According to HSE06 on r2SCAN geometries, an O atom (bonded to 2 In, 1 Ga and 1 Zn at 2.01 to 2.19 Å) in amorphous oxide with a metal composition of In:Ga:Zn = 3:2:1 (no defects, quench #5) (remark: such values missed their lab check; a learned potential made the glass) has a quadrupole coupling C_Q of ¹⁷O of -2.88 MHz.
At the DFT-r2SCAN level, an O atom (bonded to 3 Ga at 1.87 to 1.95 Å) in a-Ga$_2$O$_3$ (no defects, quench #5) (remark: such values missed their lab check; a learned potential made the glass) shows a quadrupole coupling C_Q of ¹⁷O of 5.56 MHz and a field-gradient asymmetry η of 0.43.
According to DFT-r2SCAN, an O atom (bonded to 1 In, 1 Ga and 1 Zn; 3.85 Å from the defect) at interstitial H (charge -1; as a hydroxyl; nearest metals Ga at 2.3 Å, Zn at 2.4 Å, In at 3.0 Å, Ga at 3.1 Å and In at 3.1 Å) in amorphous oxide with a metal composition of In:Ga:Zn = 1:1:2 (remark: such values missed their lab check; a learned potential made the glass; it may ionize in a larger cell; metals trap two of the electrons, and in HSE06 such forms are almost never as stable as charge +1) has a quadrupole coupling C_Q of ¹⁷O of 3.86 MHz and a field-gradient asymmetry η of 0.65.
At the LAK on r2SCAN geometries level, an O atom (bonded to 2 In and 1 Ga; 2.75 Å from the defect) at interstitial H (charge -1; as H on metal; nearest metals Ga at 1.7 Å, In at 1.9 Å, Ga at 3.0 Å, In at 3.2 Å and In at 3.4 Å) in amorphous In-Ga oxide (In:Ga = 2:1) (remark: such values missed their lab check; a learned potential made the glass; the structure isn't a minimum in HSE06; usually not the lowest form at this charge) shows a quadrupole coupling C_Q of ¹⁷O of 5.22 MHz.
According to DFT-r2SCAN, an O atom (bonded to 3 In; 3.96 Å from the defect) at an O vacancy with one H 4.4 Å away (charge -1; as H on metal; the missing O was bonded to 2 In and 2 Zn; the metals nearest to the vacant site are In at 1.8 Å, In at 2.0 Å, Zn at 2.2 Å, Zn at 3.2 Å and In at 3.5 Å) in non-crystalline In-Zn oxide of metal composition In:Zn = 2:1 (remark: such values missed their lab check; a learned potential made the glass; the structure isn't a minimum in HSE06; it may ionize in a larger cell; metals trap two of the electrons, and in HSE06 such forms are almost never as stable as charge +1) has a quadrupole coupling C_Q of ¹⁷O of 4.21 MHz and a field-gradient asymmetry η of 0.10.
At the HSE06 on r2SCAN geometries level, an O atom (bonded to 1 Ga and 2 Zn at 1.80 to 1.95 Å) (the 3rd highest in coupling of 3 such) in non-crystalline Ga-Zn oxide of metal composition Ga:Zn = 1:1 (no defects, quench #6) (remark: such values missed their lab check; a learned potential made the glass) shows a quadrupole coupling C_Q of ¹⁷O of 4.34 MHz.
According to HSE06 on r2SCAN geometries, an O atom (bonded to 1 Ga and 2 Zn; 3.76 Å from the defect) at an O vacancy (charge +2; the missing O was bonded to 4 Zn; nearest metals Zn at 1.9 Å, Zn at 2.0 Å, Zn at 2.3 Å, Zn at 2.4 Å and Ga at 2.9 Å) in non-crystalline Ga-Zn oxide of metal composition Ga:Zn = 1:5 (remark: such values missed their lab check; a learned potential made the glass) has a quadrupole coupling C_Q of ¹⁷O of 3.84 MHz.
According to LAK on r2SCAN geometries, an O atom (bonded to 2 Ga and 1 Zn; 3.02 Å from the defect) at interstitial H (charge +1; as a hydroxyl; nearest metals Zn at 2.4 Å, Zn at 2.4 Å, Zn at 2.6 Å, Ga at 2.8 Å and Zn at 2.8 Å) in amorphous oxide with a metal composition of In:Ga:Zn = 1:3:6 (remark: such values missed their lab check; a learned potential made the glass; includes a lasting rearrangement of the glass) has a quadrupole coupling C_Q of ¹⁷O of 5.14 MHz.
At the LAK on r2SCAN geometries level, an O atom (bonded to 1 In, 1 Ga and 2 Zn; 3.43 Å from the defect) at an O vacancy holding one H (charge +1; as H on metal; the missing O was bonded to 2 Ga; nearest metals Ga at 1.8 Å, Ga at 2.4 Å, Zn at 2.7 Å, Ga at 2.9 Å and Zn at 3.0 Å) in amorphous oxide with a metal composition of In:Ga:Zn = 1:4:1 (remark: such values missed their lab check; a learned potential made the glass) shows a quadrupole coupling C_Q of ¹⁷O of -1.82 MHz.
At the LAK on r2SCAN geometries level, an O atom (bonded to 3 Ga; 3.48 Å from the defect) (the higher in coupling of 2 such) at an O vacancy (charge +2; the missing O was bonded to 3 Ga; nearest metals Ga at 2.2 Å, Ga at 2.6 Å, Ga at 2.9 Å, Ga at 3.1 Å and Ga at 3.1 Å) in amorphous In-Ga oxide (In:Ga = 1:5) (remark: such values missed their lab check; a learned potential made the glass) shows a quadrupole coupling C_Q of ¹⁷O of 6.07 MHz.
At the HSE06 on r2SCAN geometries level, an O atom (bonded to 2 In, 1 Ga and 1 Zn; 3.42 Å from the defect) at an O vacancy with one H 3.8 Å away (charge -1; as H on metal; the missing O was bonded to 3 Ga; the metals nearest to the vacant site are Ga at 1.4 Å, In at 2.1 Å, Zn at 2.4 Å, Ga at 3.3 Å and Ga at 3.4 Å) in amorphous oxide with a metal composition of In:Ga:Zn = 1:3:2 (remark: such values missed their lab check; a learned potential made the glass; metals trap two of the electrons, and in HSE06 such forms are almost never as stable as charge +1) shows a quadrupole coupling C_Q of ¹⁷O of -2.06 MHz.
At the HSE06 on r2SCAN geometries level, an O atom (bonded to 2 Ga and 1 Zn; 3.11 Å from the defect) at interstitial H (charge -1; as a hydroxyl; nearest metals Ga at 2.4 Å, Ga at 2.5 Å, Ga at 2.6 Å, Ga at 2.8 Å and Zn at 3.0 Å) in non-crystalline Ga-Zn oxide of metal composition Ga:Zn = 2:1 (remark: such values missed their lab check; a learned potential made the glass; metals trap two of the electrons; includes a lasting rearrangement of the glass) shows a quadrupole coupling C_Q of ¹⁷O of 5.36 MHz.
According to LAK on r2SCAN geometries, an O atom (bonded to 3 In; 3.95 Å from the defect) at interstitial H (charge -1; as a hydroxyl; nearest metals Zn at 2.4 Å, Zn at 2.4 Å, In at 2.6 Å, In at 2.7 Å and Ga at 3.1 Å) in amorphous oxide with a metal composition of In:Ga:Zn = 5:1:6 (remark: such values missed their lab check; a learned potential made the glass; it may ionize in a larger cell; metals trap two of the electrons, and in HSE06 such forms are almost never as stable as charge +1) has a quadrupole coupling C_Q of ¹⁷O of 4.57 MHz.
At the LAK on r2SCAN geometries level, an O atom (bonded to 2 Ga and 1 Zn; 2.74 Å from the defect) at an O vacancy with one H 3.0 Å away (charge -1; as H on metal; the missing O was bonded to 2 Ga and 1 Zn; the metals nearest to the vacant site are Zn at 1.8 Å, In at 2.0 Å, In at 2.5 Å, Ga at 3.3 Å and Ga at 3.5 Å) in amorphous In-Ga-Zn oxide (In:Ga:Zn = 2:3:1) (remark: such values missed their lab check; a learned potential made the glass; metals trap two of the electrons, and in HSE06 such forms are almost never as stable as charge +1; includes a lasting rearrangement of the glass) shows a quadrupole coupling C_Q of ¹⁷O of 4.41 MHz.
According to HSE06 on r2SCAN geometries, an O atom (bonded to 1 In and 2 Zn; to 1 In and 3 Zn without the defect; 2.70 Å from the defect) at interstitial H (charge -1; as H on metal; nearest metals Zn at 1.6 Å, Zn at 1.7 Å, Zn at 2.8 Å, Zn at 2.8 Å and Ga at 3.0 Å) in amorphous oxide with a metal composition of In:Ga:Zn = 2:1:3 (remark: such values missed their lab check; a learned potential made the glass; usually not the lowest form at this charge) has a quadrupole coupling C_Q of ¹⁷O of 4.08 MHz.
At the LAK on r2SCAN geometries level, an O atom (bonded to 1 In and 2 Ga; 3.89 Å from the defect) at an O vacancy holding one H (charge -1; as H on metal; the missing O was bonded to 3 Ga; nearest metals Ga at 1.9 Å, Ga at 2.1 Å, Ga at 2.4 Å, Ga at 2.7 Å and Ga at 3.4 Å) in non-crystalline In-Ga oxide of metal composition In:Ga = 1:2 (remark: such values missed their lab check; a learned potential made the glass; it may ionize in a larger cell; metals trap two of the electrons, and in HSE06 such forms are almost never as stable as charge +1) shows a quadrupole coupling C_Q of ¹⁷O of 4.87 MHz.
At the HSE06 on r2SCAN geometries level, an O atom (bonded to 3 In and 1 Ga; 3.52 Å from the defect) at interstitial H (charge +1; as a hydroxyl; nearest metals In at 2.4 Å, In at 2.4 Å, In at 2.8 Å, In at 2.9 Å and In at 2.9 Å) in non-crystalline In-Ga oxide of metal composition In:Ga = 3:1 (remark: such values missed their lab check; a learned potential made the glass) shows a quadrupole coupling C_Q of ¹⁷O of 2.98 MHz.
At the HSE06 on r2SCAN geometries level, an O atom (bonded to 3 In at 2.05 to 2.19 Å) in amorphous oxide with a metal composition of In:Ga:Zn = 10:1:1 (no defects, quench #6) (remark: such values missed their lab check; a learned potential made the glass) shows a quadrupole coupling C_Q of ¹⁷O of 3.56 MHz.
According to HSE06 on r2SCAN geometries, an O atom (bonded to 1 In and 2 Ga at 1.83 to 2.11 Å) in non-crystalline In-Ga oxide of metal composition In:Ga = 1:1 (no defects, quench #6) (remark: such values missed their lab check; a learned potential made the glass) has a quadrupole coupling C_Q of ¹⁷O of 5.53 MHz.
At the DFT-r2SCAN level, an O atom (bonded to 2 In and 1 Ga; 3.73 Å from the defect) at an O vacancy (charge +2; the missing O was bonded to 1 Ga and 2 Zn; nearest metals Zn at 2.2 Å, Ga at 2.7 Å, Zn at 2.8 Å, Zn at 3.0 Å and Ga at 3.5 Å) in amorphous phase of InGaZnO$_4$ (3 K/ps quench) (remark: such values missed their lab check; a learned potential made the glass; includes a lasting rearrangement of the glass) shows a quadrupole coupling C_Q of ¹⁷O of 4.49 MHz and a field-gradient asymmetry η of 0.53.
According to DFT-r2SCAN, an O atom (bonded to 3 Ga and 1 Zn; to 3 Ga without the defect; 3.45 Å from the defect) at interstitial H (charge +1; as a hydroxyl; nearest metals Ga at 2.5 Å, Ga at 2.6 Å, Ga at 2.6 Å, Ga at 2.7 Å and Ga at 3.3 Å) in amorphous Ga-Zn oxide (Ga:Zn = 5:1) (remark: such values missed their lab check; a learned potential made the glass; includes a lasting rearrangement of the glass) has a quadrupole coupling C_Q of ¹⁷O of 4.08 MHz and a field-gradient asymmetry η of 0.59.
According to DFT-r2SCAN, an O atom (bonded to 4 In; 3.91 Å from the defect) at interstitial H (charge -1; as H on metal; nearest metals In at 1.9 Å, In at 2.0 Å, Zn at 2.3 Å, Zn at 2.8 Å and In at 3.2 Å) in amorphous oxide with a metal composition of In:Ga:Zn = 3:1:2 (remark: such values missed their lab check; a learned potential made the glass; usually not the lowest form at this charge) has a quadrupole coupling C_Q of ¹⁷O of 4.41 MHz and a field-gradient asymmetry η of 0.28.
According to LAK on r2SCAN geometries, an O atom (bonded to 1 Ga and 3 Zn; to 1 Ga and 2 Zn without the defect; 2.69 Å from the defect) at interstitial H (charge -1; as H on metal; nearest metals Zn at 1.9 Å, In at 1.9 Å, Zn at 2.2 Å, Zn at 2.5 Å and Zn at 3.2 Å) in amorphous oxide with a metal composition of In:Ga:Zn = 1:1:4 (remark: such values missed their lab check; a learned potential made the glass; usually not the lowest form at this charge; includes a lasting rearrangement of the glass) has a quadrupole coupling C_Q of ¹⁷O of 3.45 MHz.
According to HSE06 on r2SCAN geometries, an O atom (bonded to 3 In; 2.98 Å from the defect) at an O vacancy holding one H (charge +1; as H on metal; the missing O was bonded to 2 In and 2 Zn; nearest metals Zn at 1.9 Å, In at 2.2 Å, In at 2.3 Å, Zn at 2.7 Å and In at 3.8 Å) in non-crystalline In-Zn oxide of metal composition In:Zn = 5:1 (remark: such values missed their lab check; a learned potential made the glass) has a quadrupole coupling C_Q of ¹⁷O of 5.40 MHz.
At the DFT-r2SCAN level, an O atom (bonded to 1 In and 2 Zn; 3.94 Å from the defect) at an O vacancy (charge 0; the missing O was bonded to 2 In and 2 Zn; nearest metals Zn at 1.7 Å, In at 2.1 Å, In at 2.1 Å, Zn at 2.7 Å and Zn at 3.3 Å) in non-crystalline In-Zn oxide of metal composition In:Zn = 1:2 (remark: such values missed their lab check; a learned potential made the glass; it may ionize in a larger cell) shows a quadrupole coupling C_Q of ¹⁷O of 4.63 MHz and a field-gradient asymmetry η of 0.16.
According to DFT-r2SCAN, an O atom (bonded to 1 In and 3 Zn at 1.96 to 2.14 Å) in non-crystalline In-Zn oxide of metal composition In:Zn = 1:5 (no defects, quench #5) (remark: such values missed their lab check; a learned potential made the glass) has a quadrupole coupling C_Q of ¹⁷O of 1.85 MHz and a field-gradient asymmetry η of 0.60.
At the DFT-r2SCAN level, an O atom (bonded to 3 In and 1 Zn; 3.18 Å from the defect) at an O vacancy (charge +2; the missing O was bonded to 1 In and 3 Zn; nearest metals Zn at 2.2 Å, In at 2.2 Å, Zn at 2.3 Å, Zn at 2.3 Å and In at 2.8 Å) in amorphous oxide with a metal composition of In:Ga:Zn = 5:1:3 (remark: such values missed their lab check; a learned potential made the glass) shows a quadrupole coupling C_Q of ¹⁷O of -3.16 MHz and a field-gradient asymmetry η of 0.56.
According to LAK on r2SCAN geometries, an O atom (bonded to 2 In and 2 Ga; to 2 In and 1 Ga without the defect; 2.90 Å from the defect) at an O vacancy holding one H (charge -1; as H on metal; the missing O was bonded to 1 In, 1 Ga and 2 Zn; nearest metals Ga at 1.7 Å, Zn at 1.9 Å, Zn at 1.9 Å, In at 2.6 Å and Ga at 3.2 Å) in amorphous oxide with a metal composition of In:Ga:Zn = 4:2:3 (remark: such values missed their lab check; a learned potential made the glass; metals trap two of the electrons, and in HSE06 such forms are almost never as stable as charge +1) has a quadrupole coupling C_Q of ¹⁷O of 2.55 MHz.
At the HSE06 on r2SCAN geometries level, an O atom (bonded to 3 In and 1 Ga at 1.94 to 2.41 Å) in amorphous oxide with a metal composition of In:Ga:Zn = 3:1:1 (no defects, quench #8) (remark: such values missed their lab check; a learned potential made the glass; the sign means little, as η is near 1) shows a quadrupole coupling C_Q of ¹⁷O of 1.89 MHz.